formula & space group & case & functional & remark & result \\
\hline
monoclinic zirconium dioxide & - & Ru$_{\mathrm{Zr}}$ center, charge 0, spin 1, about C1 symmetry, nucleus: Ru with 6 O at 1.89 to 2.17 Å, part of the defect and with the most spin & HSE06 hybrid DFT & not checked against measurements & ¹⁰¹Ru nuclear quadrupole coupling constant e²qQ/h 182 MHz; asymmetry parameter of the electric-field-gradient (EFG) tensor 0.37 \\
In2O3 (Ia-3) with Sc on 1.56% of the In sites (4.8×10²⁰ cm⁻³) & - & periodic array of neutral dopants, site beside 6 O, at the undoped r2SCAN lattice, site symmetry 2, no spin-orbit coupling & r2SCAN meta-GGA & not checked against measurements; another form is close in energy, and other methods may prefer it & number of free carriers each dopant contributes to the host bands 0.00 \\
the reaction Pt(CH2CHCH2)2* → Pt(CH2CHCH2)(CH2CHCH)* + H* on Si-terminated PtSi(011) (axes b < a < c) precovered with 17.7 Pt per nm² & - & 1.58 nm² cell & RPBE//rev-vdW-DF2 & the surface itself rearranges; DFT didn't follow the whole path & forward activation barrier from the adsorbed reactant 1.44 eV \\
bare Cu(111) & - & surface Cu atom (bonded to 9 Cu, and to Pt of the adsorbate; 0.1 Å above the adsorbate-free surface's top heavy atom; one of 3 alike) beside the adsorbed product of the step Pt(MeCp)Me3 → Pt(MeCp)Me2* + Me*, coverage 1.14 per nm² & r2SCAN on r2SCAN+rVV10 geometries & the product may have lower forms & atoms-in-molecules (AIM) charge on Cu in the ground state 0.08 e; final-state Bader charge of Cu, including the core-hole charge 0.59 e \\
GaMe3 adsorbed on bare anatase TiO2(001) & - & molecularly adsorbed at 0.78 per nm² & HSE06-D3//r2SCAN+rVV10 & not checked against measurements; partly dissociated, with a bond stretched by over 18%; the real surface's reconstruction is left out; the surface is metastable, as it has a lower form; a bond of the surface opens & energy of adsorption, negative when adsorption is favorable -2.00 eV \\
silver atom replacing rhodium at the Σ3 [1$\bar{1}$0](112) symmetric tilt grain boundary in RhAl of CsCl type & - & Rh substitutional site, 1.4 Å off the boundary plane, 1 solute/0.87 nm² & r2SCAN meta-GGA & not checked against measurements & solute binding energy relative to a substitutional site in bulk RhAl, negative if bound -1.00 eV \\
the product complex of the gas-phase protolysis Ir(CH2CHCHCH2)Cp + HI → Ir(CH2CHCHCH2)I + CpH & - & singlet & ωB97X-D3(BJ) & - & ΔS with respect to the free reactants at 298 K and 1 bar -157.9 J/(mol K); Hirshfeld fragment charge (first reactant) 0.22 e \\
SiH$_2$I$_2$* dissociation into SiH$_2$I* and I* on Si-terminated TaSi$_2$(10$\bar{1}$2) with 7.9 preadsorbed Br atoms per nm² & - & 1.53 nm² surface supercell & r2SCAN+rVV10//rev-vdW-DF2 & the same calculation in rev-vdW-DF2 missed its lab check on clean surfaces' barriers; the layer has a lower arrangement that the search missed; the surface itself rearranges; the layer rearranges into a higher form than its reference, and a lower one may exist; may include a further rebuilding of the surface; only an estimate, as no saddle converged & transition-state energy relative to the gas-phase reactant 2.38 eV \\
HfSiO4 & I41/amd & Co on Hf's site, charge -2, spin 3/2, about Cs symmetry, nucleus: Co with 6 O at 2.05 to 2.33 Å, part of the defect and with the most spin & HSE06 hybrid DFT & transition-metal guests' couplings missed their lab check; the orbital term is left out, and may be large & smallest-magnitude principal value of the ⁵⁹Co hyperfine tensor -158 MHz; principal component of A(⁵⁹Co) with intermediate magnitude -170 MHz; largest-magnitude principal value of the ⁵⁹Co hyperfine tensor -201 MHz; core contribution to the ⁵⁹Co Fermi-contact hyperfine constant -243 MHz \\
clean (100) surface of TiN & - & surface Ti atom (bonded to 5 N, and to C of the adsorbate; 0.1 Å below the adsorbate-free surface's top heavy atom) beside the adsorbed product of the step CCTBA → CO* + C11H10Co2O5* (CCTBA dissociates at its Co-C bond), areal coverage of 0.86 per square nanometer & r2SCAN ΔSCF on r2SCAN+rVV10 geometries & its lab check passed, but had no case like this; the product may have lower forms & Ti 2p3/2 core-level shift with respect to the substrate line -0.09 eV; Ti 2p3/2 core-level shift excluding final-state screening, relative to the same line of the substrate -0.11 eV; Ti 2p3/2 XPS shift due to final-state effects, measured from the substrate's own peak 0.02 eV \\
H-free amorphous silicon oxycarbide with 9 at.% C (Si$_{42}$C$_{10}$O$_{64}$ model) & - & reaction Si-C + HBr → Si-Br + H-C of one molecule with one Si-C bond, min. found across such bonds & rev-vdW-DF2 on r2SCAN+rVV10 geometries & barely checked against measurements; the glass is a bond-switching model; probably about 0.2 eV too low, to judge by coupled cluster on molecules; the molecule may have easier ways to react & E$_{TS}$ (vs. free gas + empty glass) 1.18 eV \\
A-lanthana & - & Hf$_{\mathrm{La}}$–Sr$_{\mathrm{La}}$ center, charge +1, spin 1/2, about C1 symmetry, nucleus: La with 7 O at 2.33 to 2.75 Å, 2.66 Å from the atom with the most spin & PBEsol on HSE06 geometries & a lower, rearranged state exists & N↑ − N↓ in the atom's Voronoi cell 0.009 electrons \\
Si(CH$_3$)$_4$ + CH$_3$CH$_2$OH → Si(CH$_3$)$_3$(OCH$_2$CH$_3$) + CH$_4$ TS (protolysis, gas phase) & - & singlet PES & ωB97X-D3(BJ) & - & distance between the Si and C atoms of the bond being broken 2.28 Å; Mayer bond order for the Si-C bond being cleaved 0.66; distance between the H and O atoms of the bond being broken 1.08 Å; Mayer bond order for the H-O bond being cleaved 0.61; incipient Si–O bond distance 1.92 Å; Mayer bond order between the bond-forming Si and O atoms 0.56 \\
a-GaZnO (Ga:Zn = 1:1) & - & Ga atom (bonded to 4 O; 3.74 Å from the defect) at an O vacancy holding two H (charge 0; as two H on metals; the missing O was bonded to 1 Ga and 2 Zn; nearest metals Ga at 1.8 Å, Zn at 2.0 Å, Zn at 2.1 Å, Zn at 2.8 Å and Zn at 3.7 Å) & r2SCAN meta-GGA & such values missed their lab check; a learned potential made the glass & ⁷¹Ga quadrupolar coupling constant C_Q 13.7 MHz; EFG tensor asymmetry 0.69 \\
reactant-side complex (gas-phase protolysis, IrCl₃ + N₂H₄ → Ir(NH₂NH)Cl₂ + HCl) & - & triplet & r2SCAN-D4//ωB97X-D3(BJ) & not checked against measurements; strong spin-orbit coupling is left out & ΔH_298 with respect to the isolated reactants -183.9 kJ/mol \\
wurtzite gallium(III) nitride & - & Fe$_{\mathrm{Ga}}$–Si$_{\mathrm{Ga}}$ center, charge +1, spin 5/2, about C1 symmetry, nucleus: Fe with 4 N at 1.95 to 2.03 Å, part of the defect and with the most spin & r2SCAN on HSE06 geometries & transition-metal guests' couplings missed their lab check; the orbital term is left out, and may be large & ⁵⁷Fe isotropic HFC constant -10.6 MHz; anisotropic ⁵⁷Fe hyperfine coupling constant b (A∥ = a + 2b) -0.12 MHz \\